DFT results

crystal & symmetry & method & optical dielectric constant (real part, 633 nm) & ε″(633 nm) \\
\hline
hexagonal AgAuIn$_{2}$O$_{4}$ & P-6m2 & r²SCAN & 6.3 & 0.08 \\
orthorhombic Zr$_{3}$Rh$_{2}$Pd & Cmmm & r²SCAN & -6.0 & 10 \\
monoclinic Ti$_{4}$Mo$_{2}$C$_{3}$P$_{3}$ & C2/c & r²SCAN & 3.5 & 22 \\
Y6GeSe3S2 & C2/m & r²SCAN & 0.40 & 2.8 \\
tetragonal Ba$_{2}$In$_{4}$GaSn$_{3}$ & P-4m2 & r²SCAN & 2.5 & 28 \\
rhombohedral Cr$_{3}$Fe$_{2}$Si$_{2}$ & R3m & r²SCAN & 15 & 32 \\
orthorhombic Ca$_{8}$AlSn$_{2}$ & Immm & r²SCAN & 2.9 & 18 \\
hexagonal Sc$_{6}$Sn$_{2}$P & P-62m & r²SCAN & 2.5 & 17 \\
tetragonal Sc$_{2}$Si & P4/nmm & r²SCAN & 9.2 & 24 \\
orthorhombic CaAl$_{3}$ & Pmmn & r²SCAN & -6.8 & 28 \\
LaYSc2 & Fm-3m & r²SCAN & -1.6 & 12 \\
tetragonal TiNiZn$_{2}$ & I4/mmm & r²SCAN & 2.2 & 20 \\